Calculated properties

Crystal; Symmetry; Functional; Result
Zn6PAs3; R-3m; PBEsol; "ρ_calc 5.560 g/cm^3; average nearest-neighbor distance 2.464 Å; unit cell dimension a 8.117 Å; lattice parameter c 10.18 Å; mean Zn-site bond distance (CN = 4) 2.506 Å"
P4O4SeTe; C2/m; PBE+D3(BJ); "ρ_calc 3.392 g/cm^3; average nearest-neighbor distance 1.729 Å; unit cell dimension a 14.71 Å; b lattice parameter 3.813 Å; lattice parameter c 8.161 Å; lattice angle β of the conventional cell 122.5 degrees"
CoAgSn2; P-3m1; PBEsol; "ρ_calc 8.786 g/cm^3; average nearest-neighbor distance 2.604 Å; unit cell dimension a 4.056 Å; lattice parameter c 5.361 Å; mean Ag-site bond distance (CN = 8) 2.798 Å"
Y3Sc2InP6; P3m1; r2SCAN; "ρ_calc 4.288 g/cm^3; average nearest-neighbor distance 2.746 Å; unit cell dimension a 3.922 Å; lattice parameter c 19.11 Å; mean P-site bond distance (CN = 6) 2.769 Å"